First-principles data

1. BiRuO3 (R3c): LAK density of states within about 0.2 eV of the Fermi energy 0.631 states/eV per atom
2. Ni2Ti2N3F3 (R3), +1% biaxial strain in the (0001) plane: DFT-PBE cell parameter a 5.225 angstrom, length of lattice vector c 14.74 angstrom, density ρ 4.463 g/cc, mean nearest-neighbor separation 1.980 angstrom, shortest Ti nearest-neighbour distance 1.929 angstrom, first-shell Ti bond distance (max.) 2.097 angstrom
3. KMoTl2F6 (Fm-3m): DFT (LDA) (remark: doubtful: it includes the strain energy of another functional's geometry) E_f -2.3 eV atom⁻¹
4. Ru2Cl5Br (Amm2), +3% biaxial strain in the (001) plane: PBE+D3(BJ) cell parameter a 5.824 angstrom, lattice constant b 10.85 angstrom, length of lattice vector c 6.103 angstrom, density ρ 3.957 g/cc, mean nearest-neighbor separation 2.381 angstrom, shortest Br nearest-neighbour distance 2.486 angstrom